When the ligand transfer F* + SiCl4 → Cl* + SiFCl3, which hands Cl to a top Hf atom (originally bonded to 6 F; already with 1 Cl in place of as many F) on HfF4 (100) (1.52 nm² cell) is calculated with HSE06-D3(BJ)//r2SCAN+rVV10 (remark: r2SCAN+rVV10 missed its lab check on barriers), the activation barrier (from the adsorbed state) is 0.90 eV, the transition-state energy (relative to the separated reactants) is 0.32 eV, the reverse barrier (from the adsorbed products) is 0.78 eV and the overall barrier (largest rise from any state to a later one, desorption included) is 0.90 eV.
When He trapped at a vacancy in Ta (P42/mnm) (the lowest of the inequivalent Ta sites, He next to 2 Ta) is calculated with DFT-r2SCAN (remark: rough, from a coarse k-mesh), the relaxation volume is -5.2 Å³.
When F on O's site next to Zr on Al's site in α-Al2O3 (R-3c) (charge -2) is calculated with DFT-r2SCAN (remark: such values missed their lab check, which had only other elements), the initial-state Al 2p binding-energy shift from the perfect crystal (one atom 1.9 Å from the defect's centre) is -1.12 eV, the initial-state Al 2p binding-energy shift from the perfect crystal (one atom 2.2 Å from the defect's centre) is -1.70 eV, the initial-state Al 2p binding-energy shift from the perfect crystal (one atom 2.5 Å from the defect's centre) is -1.42 eV and the initial-state Al 2p binding-energy shift from the perfect crystal (one atom 2.7 Å from the defect's centre) is -0.24 eV.
We ran HSE06 ΔSCF on r2SCAN+rVV10 geometries on an N atom (in NO; bonded to O, and to C of the surface) of reacted NO (turned into CH3NO (with CH3 from the slab, on Si)) on amorphous SiO2 with 4.1 Si-CH3 per nm² (coverage 0.69 per nm²) (remark: not checked against measurements; one small patch, and a learned potential made the glass; other products may be lower; less sure, as electrons probably drifted into a level that the hole pulls down; about the mean of a spin-split line) and found that its core-level N 1s binding-energy shift (relative to N bonded to 3 H in gaseous NH3) is 0.67 eV.
When the reaction Ti(N(CH3)2)3(Cp)* → Ti(N(CH3)2)2(Cp)* + N(CH3)2* on Si-terminated C54-TiSi2(111) precovered with 7.7 CH3 per nm² (1.82 nm² cell) is calculated with harmonic transition-state theory on optB88-vdW//rev-vdW-DF2 (remark: the same calculation in rev-vdW-DF2 missed its lab check on clean surfaces' barriers; the barrier may be too high, as the path starts above the reactants' lowest state; the surface itself rearranges; the layer rearranges into a higher form than its reference, and a lower one may exist; may be too fast, as any rise to the separated fragments isn't counted), the log10 of the reaction probability per collision from the gas (300 °C, if the layer doesn't block it) is -19.9.
When an O atom (bonded to 3 In at 2.06 to 2.13 Å) in amorphous oxide of In and Zn in the atomic ratio 2:1 (defect-free, quenched sample 3) is calculated with LAK on r2SCAN geometries (remark: such values missed their lab check; a learned potential made the glass), the quadrupole coupling C_Q of ¹⁷O is 5.04 MHz.
We ran r2SCAN+rVV10//rev-vdW-DF2 on CH3N(CH2)CH2CH2N(CH3)CH3 loss from surface-bound Co(CH3N(CH2)CH2CH2N(CH3)CH3), with both fragments remaining adsorbed, on Co/Si-terminated CoSi2(110) (remark: this method puts whole depositions too far uphill) and found that its reaction energy (each species adsorbed separately) is -0.44 eV.
We ran RPBE//rev-vdW-DF2 on SiHBr3* scission to SiHBr2* + Br* on Si-terminated ZrSi2 (021) (axis convention c < a < b) (remark: the saddle is mainly another motion than the bond's breaking) and found that its energy of the transition state relative to the gas-phase reactant is 0.64 eV.
When a Si atom (bonded to 4 Si at 2.34 to 2.63 Å; 2.1 Å from the defect's centre; 3.5 Å into the Si0.75Ge0.25 from the interface) at a Ge vacancy (charge 0; 2.1 Å into the Si0.75Ge0.25 from the interface) in a stack of SiO2/strained-Si0.75Ge0.25(001) (in-plane lattice constant of Si) is calculated with PBEsol ΔSCF on HSE06 geometries (remark: atoms' shifts narrowly missed their lab check; one small model of the interface; the alloy is an ordered stand-in; the frozen core made Si's shifts 12% too large in test molecules), the core-level Si 2p binding-energy shift (relative to the mean line inside the Si0.75Ge0.25 without the defect) is -0.38 eV, the initial-state part of the Si 2p shift (relative to the mean line inside the Si0.75Ge0.25 without the defect) is -0.34 eV and the final-state (screening) part of the Si 2p shift (relative to the mean line inside the Si0.75Ge0.25 without the defect) is -0.04 eV.
We ran optB88-vdW//rev-vdW-DF2 on the reaction 5 Al(CH3CH(CH2)CH3)3(g) + Ni(Me-amd)2(g) → NiAl3(s) + 2 Al(CH3CH(CH2)CH3)2(Me-amd)(g) + 11 CH3C(CH2)CH3(g) + 11/2 H2(g) (Me-amd: N,N'-dimethylacetamidinate) (remark: this method missed its lab check, putting depositions too far uphill) and found that its electronic reaction energy is 2.32 eV, its reaction free energy with each gas at 1 bar (200 °C) is -7.76 eV, its reaction free energy with each gas at 1 bar (300 °C) is -9.54 eV and its reaction free energy with each gas at 1 bar (400 °C) is -11.33 eV.
When the homogeneous gas-phase protolytic reaction between InCl3 and PH3 producing In(PH2)Cl2 and HCl is calculated with PW6B95-D3(BJ)//ωB97X-D3(BJ) (remark: the same calculation in ωB97M-V missed its lab check on activation energies), the activation enthalpy at 298 K (from separated reactants, singlet path) is 53.5 kJ/mol.
We ran r2SCAN+rVV10 on the reaction Ti-O + CH3OH → Ti-OCH3 + H-O of one molecule with one Ti-O bond in amorphous TiO2 (at one 1.97 Å bond picked as typical, with the attacked Ti bonded to 6 O, and the leaving O to 3 Ti at angles of 102° and 145° to the bond, at the transition state) (remark: a learned potential made the glass; other bonds change too; the attacked bond doesn't fully break) and found that its Bader charge of the attacked Ti is 2.28 e, its Bader charge of the leaving O is -1.22 e, its Bader charge of the molecule's O is -1.22 e and its Bader charge of the transferred H is 0.65 e.
We ran DD-RSH-CAM on Sr on B's site in Al7BN8 (Cm) (an ordered alloy) (remark: this method missed its lab check) and found that its transition level above valence band (+2/+1) is 0.48 eV and its transition level below conduction band (+2/+1) is 5.42 eV.
When an In atom (bonded to 5 O; 3.52 Å from the defect) at an O vacancy with one H 4.4 Å away (charge -1; as H on metal; the missing O was bonded to 3 In; the metals nearest to the vacant site are In at 1.5 Å, In at 2.2 Å, Ga at 2.5 Å, In at 2.7 Å and In at 3.5 Å) in amorphous 3:1:2 indium-gallium-zinc oxide is calculated with DFT-r2SCAN (remark: not checked against measurements; a learned potential made the glass; it may ionize in a larger cell; metals trap two of the electrons, and in HSE06 such forms are almost never as stable as charge +1; includes a lasting rearrangement of the glass; without the cell's charged background, about 0.2 eV higher per unit of positive charge; with the core hole its sign may differ), the initial-state In 1s binding-energy shift (relative to its element's mean in the defect-free film) is -0.06 eV and the initial-state In 1s binding-energy shift (relative to the same atom without the defect) is -0.09 eV.
When the Mo_Si substitutional defect near the interface of amorphous SiO2 on 1L MoS2 (4.2 Å into the amorphous SiO2 from interface 2, at a site bonded to 4 O, Fermi level at the VBM of monolayer MoS2, against bcc Mo and Si) is calculated with HSE06+D3(BJ) (remark: one site in one model; a hybrid's energy for a metal is a doubtful reference; not checked against measurements), the formation energy (charge +1) is 4.46 eV and the formation energy (charge 0) is 5.00 eV.
We ran rev-vdW-DF2 on the band of the Si-O stretch of OH bonded to Si (mixed with the bend of OH bonded to Si; motion of the slab's own bonds; the higher in wavenumber of 2 such; 3 modes per cell) on Si0.5Ge0.5(100), with OH on each dimer's Si and H on its Ge, on alternate sides of the row (1.2 nm² cell) (remark: not checked against measurements; one random arrangement of the alloy) and found that its infrared intensity (per cell, field normal to the surface) is 11 km/mol.